{"formula": "Ru(0001)-(2×2) with 0.25 ML of O in hcp sites", "case": "surface Ru atom (bonded to O and 9 Ru, and to O of the adsorbate; 1.1 Å below the adsorbate-free surface's top heavy atom; one of 4 alike) beside reacted O3 (split into O (on Ru) and O2 (on Ru)), adsorbate coverage of 0.99 per nm²", "xc": "r²SCAN+rVV10", "remark": "other products may be lower", "d_Ru-O [angstrom]": 2.03, "shortest Ru–Ru bond [angstrom]": 2.56, "length of the longest ruthenium–ruthenium bond [angstrom]": 2.87, "r(Ru_surf–O_ads) [angstrom]": 2.10}